r²SCAN+rVV10 predicts that CsVS3 (P-1, #2) has a net magnetization of 0.00 Bohr magnetons per atom.

r²SCAN predicts that K2SrNp2O7 (I4/mmm) has a net magnetization of 0.00 Bohr magnetons per atom.

r²SCAN gives ZrCrB4 (Pbam) a net magnetization of 0.00 Bohr magnetons per atom.

r²SCAN predicts that BaEuInNbO6 (F-43m, #216) has a net magnetization of 0.70 Bohr magnetons per atom.

r²SCAN predicts that La6ZnIn2 (P-62m, #189) has a net magnetization of 0.04 Bohr magnetons per atom.

r²SCAN+U gives Ni2GeF8 (C2/m, #12) a net magnetization of 0.00 Bohr magnetons per atom.

r²SCAN gives YbBiO4 (P2/c, #13) a net magnetization of 0.00 Bohr magnetons per atom.

r²SCAN+U predicts that Cu3(PO4)F3 (R3) has a net magnetization of 0.00 Bohr magnetons per atom.

r²SCAN gives Co2MoGa (Fm-3m, #225) a net magnetization of 0.75 Bohr magnetons per atom.

r²SCAN gives Mo2Fe6P3 (Pmmn) a net magnetization of 1.22 Bohr magnetons per atom.

r²SCAN predicts that CoNi2PtN (P4/mmm) has a net magnetization of 0.65 Bohr magnetons per atom.

r²SCAN+U+rVV10 predicts that K3AgMn2Br9 (P-3m1, #164) has a net magnetization of 0.60 Bohr magnetons per atom.